Simulation summary

HfCr4Al3 (P4/mmm) / MACE-MPA-0 (machine-learned potential) / lowest optical-branch frequency at the BZ center (negative for an imaginary mode): 84.83 cm⁻¹
Cs<sub>4</sub>RbKAs<sub>2</sub> (P-6m2, no. 187) / PET-MAD-S 1.6 (machine-learned potential) / lowest optical-branch frequency at the BZ center (negative for an imaginary mode): 34.68 cm⁻¹
C18H16S2 (P21/c), at 1.5 GPa / rVV10 / lowest optical-branch frequency at the BZ center (negative for an imaginary mode): 43.29 cm⁻¹
RbLiAg<sub>2</sub>Se<sub>2</sub> (C2/m, no. 12) / PBEsol / lowest optical-branch frequency at the BZ center (negative for an imaginary mode): 35.83 cm⁻¹ / relative permittivity ε<sub>r</sub> (electronic contribution, averaged over directions): 4.663 / long-wavelength index of refraction (isotropic average): 2.159
Cu<sub>5</sub>Si (C2/m, no. 12) / PET-MAD-S 1.6 (machine-learned potential) / lowest optical-branch frequency at the BZ center (negative for an imaginary mode): 114.8 cm⁻¹
AlB2-type VB<sub>2</sub> (P6/mmm, no. 191), -2.4% biaxial strain in the (0001) plane / LDA / lowest optical-branch frequency at the BZ center (negative for an imaginary mode): 514.9 cm⁻¹
FeCoIn (I4mm, no. 107) / r2SCAN / lowest optical-branch frequency at the BZ center (negative for an imaginary mode): 141.5 cm⁻¹
Mn<sub>5</sub>Co (Cmmm, no. 65) / PET-OMat-S (machine-learned potential) / lowest optical-branch frequency at the BZ center (negative for an imaginary mode): 158.6 cm⁻¹
NaMg4PAs2 (P4/mmm) / PBEsol / lowest optical-branch frequency at the BZ center (negative for an imaginary mode): -26.32 cm⁻¹
IrNi<sub>5</sub> (C2/m, no. 12) / PET-OMat-S (machine-learned potential) / lowest optical-branch frequency at the BZ center (negative for an imaginary mode): 138.4 cm⁻¹
Ti<sub>2</sub>W<sub>5</sub> (C2/m, no. 12) / PBEsol / lowest optical-branch frequency at the BZ center (negative for an imaginary mode): 109.0 cm⁻¹
U<sub>2</sub>W (I4/mmm, no. 139) / MACE-MPA-0 (machine-learned potential) / lowest optical-branch frequency at the BZ center (negative for an imaginary mode): -29.13 cm⁻¹
TaSnSi<sub>4</sub>CGe<sub>5</sub> (R3, no. 146) / MACE-MPA-0 (machine-learned potential) / lowest optical-branch frequency at the BZ center (negative for an imaginary mode): -69.44 cm⁻¹
CsBiTe<sub>2</sub> (R3m, no. 160) / HSE06 / lowest optical-branch frequency at the BZ center (negative for an imaginary mode): 39.71 cm⁻¹
Ti<sub>2</sub>ZrMoC<sub>4</sub> (C2/m, no. 12) / PET-OMat-S (machine-learned potential) / lowest optical-branch frequency at the BZ center (negative for an imaginary mode): 142.9 cm⁻¹
RbCdBiBr6 (P312) / PBEsol / lowest optical-branch frequency at the BZ center (negative for an imaginary mode): 20.97 cm⁻¹ / relative permittivity ε<sub>r</sub> (electronic contribution, averaged over directions): 3.614 / long-wavelength index of refraction (isotropic average): 1.901 / birefringence (n<sub>e</sub> − n<sub>o</sub>): -0.213
IrCu<sub>2</sub>Al<sub>4</sub> (Cmmm, no. 65) / PET-OMAD-S (machine-learned potential) / lowest optical-branch frequency at the BZ center (negative for an imaginary mode): 86.62 cm⁻¹
RhCoAl2 (Fm-3m) / PBEsol / lowest optical-branch frequency at the BZ center (negative for an imaginary mode): 219.0 cm⁻¹
Ru2CoAl4 (P4/mmm) / PBEsol / lowest optical-branch frequency at the BZ center (negative for an imaginary mode): 101.0 cm⁻¹
Ti<sub>4</sub>CdAg (Pmmn, no. 59) / HSE06 / lowest optical-branch frequency at the BZ center (negative for an imaginary mode): 59.20 cm⁻¹
Sr<sub>2</sub>Ti<sub>2</sub>Sb<sub>2</sub>OF<sub>2</sub> (I4/mmm, no. 139) / PET-OMat-S (machine-learned potential) / lowest optical-branch frequency at the BZ center (negative for an imaginary mode): 67.59 cm⁻¹
CaNi<sub>2</sub>GeSi (P4/nmm, no. 129) / HISS / lowest optical-branch frequency at the BZ center (negative for an imaginary mode): 89.27 cm⁻¹
TaRhNiZn (I-4m2) / PET-OMat-S (machine-learned potential) / lowest optical-branch frequency at the BZ center (negative for an imaginary mode): 122.3 cm⁻¹
MnCu<sub>3</sub>Al<sub>2</sub> (P4/mmm, no. 123) / MACE-MPA-0 (machine-learned potential) (remark: not the ground state) / lowest optical-branch frequency at the BZ center (negative for an imaginary mode): 108.5 cm⁻¹